Simulation summary

Q: What does GGA-PBE give for an ultrathin sheet of GeBi<sub>2</sub>Te<sub>4</sub> (uniaxially strained by +2% along a shortest lattice vector) (remark: doubtful: the gap is so narrow that the bands may be inverted)?
A: The m<sub>e</sub>* is 0.09 m_0.

Task: estimate the PET-MAD-S 1.6+D3(BJ) (machine-learned potential) result for an ultrathin sheet of La<sub>2</sub>OSe<sub>2</sub>.
Answer: mean in-plane stiffness (2D Young's modulus) 157.4 N/m

Task: estimate the vdW-DF-cx result for Pb<sub>2</sub>BiTaO<sub>6</sub> (Pmm2, No. 25).
Answer: cell volume per atom 17 Å³/atom

Q: What does GGA-PBEsol give for Mn<sub>3</sub>Al (I4/mmm, No. 139) (-2% equibiaxial strain in (001))?
A: The electronic density of states near the Fermi level (within about 0.2 eV) is 0.982 states/eV per atom, the mean carrier speed at the Fermi energy is 2.567 10⁵ m/s, the spin polarization near the Fermi level is -43.89 %, the largest on-site spin moment is 2.363 Bohr magnetons, the ΔE vs. the undeformed cell is 3.767 meV/atom and the average in-plane stress (σ<sub>xx</sub> + σ<sub>yy</sub>)/2 (tensile > 0) is -2.584 GPa.

Q: What does GGA-PBEsol give for gallium arsenide?
A: The K<sub>0</sub> is 66 GPa.
As measured, GaAs (F-43m) has a bulk modulus of 75.5 GPa (zincblende, 300 K).

Task: estimate the GGA-PBEsol result for HfZrTiN<sub>3</sub> (Imm2, No. 44) (uniaxial strain ∥ [100]: +1.6%).
Answer: electronic density of states near the Fermi level (within about 0.2 eV) 0.383 states/eV per atom, ΔE vs. the undeformed cell 3.333 meV/atom and tension-positive uniaxial stress 6.143 GPa

Q: What does PET-OMat-S (machine-learned potential) give for CdMnTe<sub>2</sub> (I-42d, No. 122) (remark: not the ground state)?
A: The ΔE (vs. P-3m1 phase) is -113.5 meV/atom.

Task: estimate the GGA-PBEsol result for GaAlAs2 (R3m) (-0.8% biaxial strain in the (0001) plane).
Answer: min. optical phonon freq. at Γ (imag. as negative) 51.80 cm-1

Task: estimate the GGA-PBE result for ordered GaP<sub>0.25</sub>As<sub>0.75</sub> (R3m, No. 160) (biaxially strained by +1% in the (0001) plane, cell otherwise fixed).
Answer: ΔE vs. the undeformed cell 2.072 meV/atom and average in-plane stress (σ<sub>xx</sub> + σ<sub>yy</sub>)/2 (tensile > 0) 1.564 GPa

Task: estimate the r²SCAN result for Ba3CaMn4F16 (Cm).
Answer: net magnetization 0.0 μB per atom

Q: What does HSE06@PBE give for PbHgS<sub>2</sub> (P3m1, No. 156) (in the PbCdS<sub>2</sub> lattice)?
A: The calculated lowest direct bandgap is 1.738 eV.

Q: What does GGA-PBEsol give for In2GaAs3 (I-4m2) (+3% biaxial strain in the (001) plane)?
A: The cell volume per atom is 27 Å³/atom.

Task: estimate the GGA-PBE result for LuScMn<sub>2</sub>O<sub>6</sub> (P-3m1, No. 164).
Answer: net magnetization 0.8 μB per atom

Q: What does HSE give for an ultrathin sheet of GeNBr (in the TiNBr lattice)?
A: The calculated lowest direct bandgap is 2.446 eV.

Q: What does LDA give for W<sub>2</sub>MoReTe<sub>8</sub> (Pm, No. 6) (uniaxial strain ∥ [100]: +1.6%)?
A: The electronic density of states near the Fermi level (within about 0.4 eV) is 0.380 states/eV per atom.

Task: estimate the GGA-PBEsol result for In<sub>3</sub>Ga<sub>2</sub>Al<sub>3</sub>P<sub>8</sub> (Cm, No. 8) (remark: doubtful).
Answer: m<sub>e</sub>* 0.37 m_0

Task: estimate the GGA-PBE result for ZrTiO4 (Pmma) (-3% biaxial strain in the (001) plane).
Answer: cell volume per atom 13 Å³/atom

Task: estimate the GGA-PBEsol result for aluminum sulfide (R-3c, No. 167) (biaxially strained by +3% in the (0001) plane, cell otherwise fixed).
Answer: ΔE vs. the undeformed cell 22.14 meV/atom and average in-plane stress (σ<sub>xx</sub> + σ<sub>yy</sub>)/2 (tensile > 0) 6.637 GPa

Q: What does rev-vdW-DF2 give for trigonal niobium molybdenum rhenium sulfide (NbMo2ReS8) (P3m1) (+1.5% (0001) biaxial strain)?
A: The lattice parameter along the a axis is 3.269 angstrom, the unit-cell parameter c is 24.03 angstrom, the density is 5.431 g cm⁻³, the average nearest-neighbor distance ⟨d<sub>NN</sub>⟩ is 2.432 angstrom, the minimum first-shell distance around Re is 2.396 angstrom and the longest center-to-vertex distance in the Re coordination polyhedron is 2.407 angstrom.

Q: What does GGA-PBEsol give for TiGe3O8 (Immm)?
A: The density is 5.622 g cm⁻³, the average nearest-neighbor distance ⟨d<sub>NN</sub>⟩ is 1.894 angstrom, the lattice parameter along the a axis is 5.821 angstrom, the b-axis lattice constant is 6.305 angstrom, the unit-cell parameter c is 6.338 angstrom and the mean distance between the titanium site and the 6 closest atoms is 1.941 angstrom.

Task: estimate the GGA-PBEsol result for Zr<sub>2</sub>VRu<sub>3</sub>Si<sub>3</sub> (Amm2, No. 38) (+1% equibiaxial strain in (001)).
Answer: longest center-to-vertex distance in the V coordination polyhedron 3.029 angstrom and strain component in the direction normal to (001) -0.788 %

Q: What does GGA-PBE give for HfNbGe<sub>4</sub> (F222, No. 22) (+3% equibiaxial strain in (001))?
A: The electronic density of states near the Fermi level (within about 0.2 eV) is 0.332 states/eV per atom, the ΔE vs. the undeformed cell is 19.63 meV/atom and the average in-plane stress (σ<sub>xx</sub> + σ<sub>yy</sub>)/2 (tensile > 0) is 6.071 GPa.

Q: What does GFN1-xTB (tight binding) give for Al5P3As2 (I-4m2) (-1.5% biaxial strain in the (110) plane)?
A: The ΔE vs. the undeformed cell is 2.906 meV/atom and the average in-plane stress (σ<sub>xx</sub> + σ<sub>yy</sub>)/2 (tensile > 0) is -1.480 GPa.

Task: estimate the CHGNet 0.3.0 (machine-learned potential) result for ThRu<sub>2</sub> (Fd-3m, No. 227) (-1% equibiaxial strain in (001)).
Answer: ΔE vs. the undeformed cell 0.021 meV/atom and average in-plane stress (σ<sub>xx</sub> + σ<sub>yy</sub>)/2 (tensile > 0) 0.002 GPa